Computed values

According to LAK on r²SCAN geometries, an O atom (bonded to 2 In and 2 Zn; 3.91 Å from the defect) at an O vacancy (charge 0; the missing O was bonded to 2 In and 1 Ga; nearest metals In at 1.9 Å, In at 1.9 Å, Ga at 3.0 Å, In at 3.1 Å and Ga at 3.5 Å) in am-InGaZnO<sub>4</sub> (remark: such values missed their lab check; a learned potential made the glass) has a ¹⁷O quadrupole coupling C_Q (eQV_zz/h) of 1.96 MHz.